Calculated properties

Pd substituting for Ni in Zr2NiGe2 [C2/m] (1 in 6) was studied in vdW-DF-C09 (remark: doubtful: it includes the strain energy of another functional's geometry), where its substitution energy equals 0.0 eV.

Within DFT-LDA, the (101̄0) face of hexagonal Hf-Ga-Bi compound Hf₆GaBi₂ [P6̄2m, #189] (13.1 Å film) is found to have a calculated band gap of 0.0 eV.

Within r2SCAN+rVV10, neutral Ti_{Mg} in rhombohedral magnesium titanium indium sulfide (Mg₂TiIn₃S₈) [R3̄m, #166] (28-atom cell, from the pure elements) is found to have a formation energy of 0.9 eV.

Zr substituting for Gd in GdVO4 [I41/amd] (1 in 6) was studied in r2SCAN meta-GGA, where its substitution energy equals 1.6 eV.

tetragonal Ce-Pt-In compound Ce₂Pt₂In [P4/mbm, #127] was studied in DFT (PBEsol), where its formation energy equals -0.9 eV per atom.

Neutral As_{S} (site 2 of 2) in rhombohedral As3 La8 P1 S4 [R3̄m, #166] (32-atom cell, from the pure elements) was studied in HSE06 hybrid DFT (remark: doubtful: it includes the strain energy of another functional's geometry), where its formation energy equals 1.0 eV.

Neutral V_{Cl} in hexagonal calcium nitride chloride [P6₃/mmc, #194] (32-atom cell, from the pure elements) was studied in r2SCAN+D4, where its formation energy equals 5.1 eV.

Within optB88-vdW, the (1 1 0) face of orthorhombic silicon(IV) sulfide [Pna2₁, #33] (13.9 Å film) is found to have an electron affinity of 5.3 eV.

Within DFT (PBEsol), neutral Vac_{Cr} (next to 8 V) in tetragonal V-Cr compound V₃Cr₅ [P4/mmm, #123] (32-atom cell, Cr-rich) is found to have a formation energy of 2.9 eV.

Within optB86b-vdW, neutral V_{In} (next to 2 In, 6 Ni and 1 Sn) in orthorhombic Ni-In-Sn compound Ni₂InSn [Pmm2, #25] (24-atom cell) is found to have a density of states within about 0.4 eV of the Fermi level of 0.552 states/eV per atom.

The (110) surface of Y8FeGa2 [C2/m] (14.3 Å film) was studied in HSE06 hybrid DFT, where its density of states within about 0.2 eV of the Fermi level equals 0.757 states/eV per atom.

The (1 0 0) face of tetragonal Al1 N1 Ni1 O1 [P4/nmm, #129] (3.5 Å film) was studied in DFT (PBEsol), where its electron affinity equals 4.4 eV.

A neutral Mg-on-Ca antisite in Ca2MgGa3Al4 [P-4m2] (30-atom cell, from the pure elements) was studied in DFT (PBEsol), where its formation energy equals 1.7 eV.

Within DFT (PBEsol), neutral Fe_{Co} (site 1 of 3) in tetragonal Fe-Co compound Fe₁₃Co₃ [P4/mmm, #123] (32-atom cell) is found to have a mean outward shift of the defect site's first shell of neighbours of 0.003 Å and a largest shift of a host atom of 0.003 Å.

Within SCAN+rVV10, Ag substituting for Zn (site 3 of 3) in CdZn5Te6 [R3] (1 in 20) is found to have a calculated widest gap near the Fermi level of 1.256 eV and a calculated gap between filled and empty levels of 0.000 eV.

Within mBEEF, tetragonal Sr-La-Li-Mg compound Sr₂La₆LiMg₃ [I4mm, #107] is found to have a calculated band gap of 0.0 eV.

Within r2SCAN meta-GGA, Ba substituting for Gd in Gd2Ti2O7 [Fd-3m] (1 in 8) is found to have a net spin moment of the cell of 47.99 μB and a largest spin moment on one atom of 6.745 μB.

Within AM05, the (0 0 1) face of orthorhombic La-Co compound La₃Co [Pnma, #62] (6.5 Å film) (remark: doubtful: it includes the strain energy of another functional's geometry) is found to have a surface energy of 1.1 J/m².

A thin (100)-oriented layer of chromium diphosphide (about 7 Å thick) was studied in PBEsol+SOC, where its work function equals 4.7 eV.

Within HSE06 hybrid DFT, trigonal disodium hexafluorotitanate [P3̄1m, #162] is found to have a calculated widest gap near the Fermi level of 7.190 eV and a calculated gap between filled and empty levels of 7.190 eV.

Within DFT (PBEsol), cubic Ta-Ag compound Ta₇Ag [Im3̄m, #229] is found to have a highest zone-centre vibration of the computed cell of 188.4 cm⁻¹, an energy of mixing from Ta and Ag in the Im-3m structure of 105.1 meV/atom, a Poisson's ratio (Hill average) of 0.355, a longitudinal speed of sound in a polycrystal of 4.211 km/s, a transverse speed of sound in a polycrystal of 1.999 km/s and an elastic Debye temperature of 258.2 K.

cubic ordered LaSe₀.₂₅S₀.₇₅ [Pm3̄m, #221] was studied in r2SCAN meta-GGA, where its density equals 5.769 g/cm³, its mean distance to the nearest neighbour equals 2.974 Å, its lattice constant a equals 5.947 Å, its mean distance from S to its 6 nearest neighbours equals 2.974 Å and its mean distance from Se to its 6 nearest neighbours equals 2.974 Å.

Within HSE06 hybrid DFT, Si_{As} (site 3 of 3) in orthorhombic ordered InP₀.₂₅As₀.₇₅ [P222₁, #17] (1 in 12) (remark: doubtful) is found to have a net spin moment of the cell of 0.999 μB.

Within BEEF-vdW, neutral V_{Sc} (11-fold site) in orthorhombic scandium palladium arsenide (Sc₅Pd₂As) [Fmmm, #69] (32-atom cell, from the pure elements) (remark: doubtful: it includes the strain energy of another functional's geometry) is found to have a formation energy of 2.0 eV.